According to r2SCAN+rVV10, the reaction H2(g) + F* → H* + HF(g) (exchange with a surface group; the two bonds swap partners) at a surface Ge atom on fluorine-terminated Ge(111) surface (A = 1.25 nm² per surface cell) has a zero-point energy correction to the activation energy from the adsorbed state of 0.03 eV, a ZPE(TS) − ZPE(separated reactants) of 0.08 eV, a ΔE_ZPE of adsorption, prior to reaction of 0.04 eV and a ZPE contribution to the overall reaction energy, with reactants and products both at infinite separation of 0.12 eV. At the r2SCAN+rVV10 level, the reaction O-H* + SiMe3Cl + MeNH2 → O-SiMe3* + MeNH2·HCl (first ligand exchange) on α-cristobalite SiO2(101) with 4.9 single silanols per nm² (1.63 nm² cell) shows a zero-point energy correction to the activation energy from the adsorbed state of 0.02 eV, a ZPE(TS) − ZPE(separated reactants) of 0.06 eV, a zero-point correction to the co-adsorption energy of both molecules before reaction of 0.04 eV and a ZPE contribution to the overall reaction energy, with reactants and products both at infinite separation of -0.06 eV. According to r2SCAN+rVV10, the etch step (*Si)2(*SiH)SiH + Cl2(g) → (*Si)(*SiH)SiHCl + *SiCl (Cl2 breaking the Si-Si back bond) on Si(100)-(2×1):H with one H on each dimer atom (surface area of 1.18 nm² per cell) (remark: other bonds change too; the saddle covers only part of the step) has a zero-point correction to the activation barrier from the adsorbed state of -0.02 eV and a ΔZPE of the transition state relative to the separated reactants of -0.01 eV. According to r2SCAN+rVV10, the etch step H2O2(g) → H2O (near the surface, with no covalent bond to it) + O (on the site's neighbour Si and a further Ge), with the surface's Si-Ge parted (the first reaction of H2O2 near the Si-Si back bond of (*Ge)(*GeH)(*Si)SiH) on (100)-oriented Si0.5Ge0.5 with a 2×1 surface whose dimer atoms each carry one H (at a site with one Si that starts bonded to Si at 2.36, Si at 2.36, Si at 2.39 and Ge at 2.41 Å, 1.22 nm² cell) (remark: one random arrangement of the alloy) has a ZPE correction to the activation energy from the adsorbed state of -0.08 eV, a ΔZPE (separated reactants → TS) of -0.04 eV, a ΔZPE_ads (before reaction) of 0.03 eV and a ZPE correction to the reaction energy (separated reactants → product) of 0.04 eV. According to r2SCAN+rVV10, the reaction Cu(acac)2 → Cu(acac)* + acac* (dissociative adsorption) on adsorbate-free Rh(111) (A = 0.99 nm² per surface cell) (remark: crowded by its periodic images; r2SCAN+rVV10's magnetism here may be an artefact; the saddle covers only a later part of the step) has a zero-point vibrational correction to E_a, from the start of the path of -0.01 eV and a ZPE(TS) − ZPE(separated reactants) of -0.10 eV. According to r2SCAN+rVV10, the reaction NH3(g) + C2H5* → NH2* + C2H6(g) (exchange with a surface group; the molecule's H atom bonds to the surface group's C atom, and the rest of the molecule stays on the surface) at a surface Ga atom on GaN (11-20) surface, otherwise clean (neighbouring N atom carrying H, lateral cell area 1.14 nm²) has a zero-point energy correction to the activation energy from the adsorbed state of -0.14 eV, a ZPE(TS) − ZPE(separated reactants) of -0.02 eV, a ΔE_ZPE of adsorption, prior to reaction of 0.11 eV and a ZPE contribution to the overall reaction energy, with reactants and products both at infinite separation of 0.05 eV. At the r2SCAN+rVV10 level, the reaction SiH2(g) + H* → SiH3* (insertion in a surface bond) at a surface C atom at a step's edge on H-saturated 4H-SiC(0001) with single-bilayer steps (A = 2.62 nm² per surface cell) shows a zero-point energy correction to the activation energy from the adsorbed state of -0.03 eV.